According to GLLB-SC, cubic BaZrO$_{3}$ (-1.2% uniaxial strain along [111]) has a m$_{h}$* (harmonic average over directions) of 1.502 m₀.